First-principles data

formula	symmetry	system	functional	remark	result
HfO2	Pca21	La on Hf's site next to Ta on Hf's site, charge -1, spin 1/2, about C1 symmetry, nucleus: Hf with 7 O at 2.03 to 2.27 Å, 3.43 Å from the atom with the most spin	r2SCAN on HSE06 geometries	hardly checked against measurements for such a metal; the electron may be partly the host's own; the isotropic part lacks core polarization	isotropic ¹⁷⁷Hf hyperfine coupling a 5.58 MHz; axial ¹⁷⁷Hf hyperfine coupling b (A∥ = a + 2b) 0.17 MHz
unterminated a-Al2O3 slab	-	etch step CF4(g) → CF3 (on 1 Al and 1 O) + F (on 1 Al) (CF4 breaking its C-F bond), cell area 1.11 nm²	transition-state theory on RPBE//r2SCAN+rVV10	not checked against measurements; one patch of a glass that a learned potential made	log10 of the rate of crossing the barrier in s⁻¹ (from the gas at 1 Torr, per free site, 25 °C) -25.1; log10 of the rate of crossing the barrier in s⁻¹ (from the gas at 1 Torr, per free site, 250 °C) -13.4; log10 of the rate of crossing the barrier in s⁻¹ (from the gas at 1 Torr, per free site, 600 °C) -7.0
m-zirconium(IV) oxide	-	Zr-site Nb next to the O self-interstitial, 0 charge state, S = 1/2, symmetry close to C1	PBEsol on HSE06 geometries	this charge is never the stable one	net spin on all the Nb atoms 0.00 electrons; net spin on all the O atoms 1.03 electrons; net spin on all the Zr atoms -0.03 electrons
cobalt adatom on magnesium (0001)	-	-	transition-state theory on RPBE with r2SCAN+rVV10's prefactor	the same calculation in r2SCAN+rVV10 missed its lab check on barriers; may be too low, as the atom has already sunk at this saddle; the prefactor is assumed, and may be tenfold off	rate per path of exchange with a surface atom (25 °C) 320000 s⁻¹; rate per path of exchange with a surface atom (100 °C) 7.6e+06 s⁻¹; rate per path of exchange with a surface atom (250 °C) 2.8e+08 s⁻¹; rate per path of exchange with a surface atom (400 °C) 2.1e+09 s⁻¹
lone Re adatom on the bare (010) face of NiSi (space group No. 62 in the Pnma setting, b shortest)	-	-	transition-state theory on r2SCAN+rVV10	this method missed its lab check on barriers; probably depends on the cell's size; the thin slab distorts; the surface is metastable, as it has a lower form	rate per path of hopping in the easiest direction (25 °C) 8.5e-30 s⁻¹; rate per path of hopping in the easiest direction (100 °C) 2.2e-21 s⁻¹; rate per path of hopping in the easiest direction (250 °C) 8.7e-12 s⁻¹; rate per path of hopping in the easiest direction (400 °C) 1.8e-06 s⁻¹
amorphous In2O3	-	O atom (bonded to 4 In; 3.15 Å from the defect) at interstitial H (charge -1; as H on metal; nearest metals In at 2.0 Å, In at 2.1 Å, In at 2.4 Å, In at 2.8 Å and In at 3.3 Å)	r²SCAN	not checked against measurements; a learned potential made the glass; usually not the lowest form at this charge; without the cell's charged background, about 0.2 eV higher per unit of positive charge; with the core hole its sign may differ	initial-state O 1s binding-energy shift (relative to its element's mean in the defect-free film) 0.49 eV; initial-state O 1s binding-energy shift (relative to the same atom without the defect) 0.01 eV
wurtzite gallium mononitride	P63mc	N-site As next to Ga-site Mn, charge -1, spin 5/2, about C3v symmetry, nucleus: Ga with 3 N at 1.94 to 1.95 Å and 1 As at 2.25 Å, 3.84 Å from the atom with the most spin, mean of 3 alike	PBEsol on HSE06 geometries	-	quadrupole coupling eQVzz/h of ⁶⁹Ga -3.62 MHz; net spin on the atom (in its Voronoi cell) 0.020 electrons
Zn(C2H5)2* dissociation into Zn(C2H5)* and C2H5* on Co(0001)	-	-	rev-vdW-DF2	this method missed its lab check; it probably has a faster way to split; no saddle, as the path falls straight to the products; a reactant or product has no intact minimum	energy of the proposed path's top relative to the gas-phase reactant -0.81 eV
InAlP2:Cd (P-4m2, [Cd] = 6.8×10²⁰ cm⁻³, 6.25% of Al sites)	-	ordered alloy, periodic dopants in charge state q = 0, undoped lattice parameters from r2SCAN, w/o SOC	LAK on r2SCAN geometries	not checked against measurements	Fermi level below the valence band edge 0.148 eV; Fermi level below the conduction band edge 2.451 eV
[TaO(C3H2O4)(OH)3]²⁻(aq)	-	distorted octahedral, singlet, ligand bound by 2 carboxyl O; ligand, in any protonation state: malonate	B3LYP-D4/C-PCM with no outer waters	-	shortest bond length from Ta to the ligand's carboxyl O 2.138 Å; longest bond length from Ta to the ligand's carboxyl O 2.252 Å; bond length from Ta to oxo 1.785 Å; shortest bond length from Ta to hydroxide 1.984 Å; longest bond length from Ta to hydroxide 2.023 Å
carbon	Fd-3m	Se on a lattice site, charge state +1, 1 unpaired electron, free-carrier scattering neglected, defect concentration 1 × 10²⁰ cm⁻³	HSE06 (partly with r2SCAN force constants) + T-matrix and Boltzmann transport	the same calculation in r2SCAN missed its lab check on dopants that give free carriers; leaves out scattering by the defect's spin or reorientation; from a small supercell, whose images affect the defect strongly	lattice thermal conductivity at 300 K (free paths limited by boundaries to 20 nm) 59.0 W/(m K); lattice thermal conductivity at 300 K (free paths limited by boundaries to 100 nm) 139 W/(m K); lattice thermal conductivity at 300 K (free paths limited by boundaries to 1000 nm) 222 W/(m K)
Ni2Si	Pnma	Zn on Ni's site, the lowest of the inequivalent sites	PBEsol on r2SCAN geometries	not checked against measurements	solution energy (against bulk Zn and bulk Ni) 1.25 eV
Ga adsorbed on free-standing single-layer 2H-MoTe2	-	-	rev-vdW-DF2	not checked against measurements	binding energy of the free neutral atom to the sheet (positive if bound) 1.31 eV
zinc blende GaN with Be on 8.33% of the cation sites and Ti on 8.33% of the cation sites	-	stress-free, one quasi-random Ga40Be4Ti4N48 cell	r2SCAN+rVV10	not checked against measurements	lattice constant a 4.458 Å
SiHSi adsorbate on Rh(100)	-	-	RPBE//rev-vdW-DF2	the same calculation in rev-vdW-DF2 missed its lab check; an adsorbate has partly split	formation energy (against SiH4(g) and H2(g)) -3.83 eV
rhodium aluminide	Pm-3m	Ar at a vacancy trap on the Rh sublattice, Ar with 8 Al and 6 Rh neighbors, including vacancy formation, chemical potentials from gaseous Ar and pure Rh	r²SCAN	not checked against measurements	solution energy (without zero-point energy) 9.15 eV; solution energy (with zero-point energy) 9.19 eV